Simulation summary

Po₂S₃O [Pn-3m]; r2SCAN meta-GGA (remark: doubtful: the cell and its end members may not have kept one structure); ΔH_mix relative to PoO₂ (Fm-3m) and PoS₂ (Fm-3m): 259.1 meV atom⁻¹